trigonal Ta3Nb2CrC6 (P3m1), -4.5% uniaxial strain along [1-100], other dimensions held by optB86b-vdW => magnetic moment 0.12 μB per atom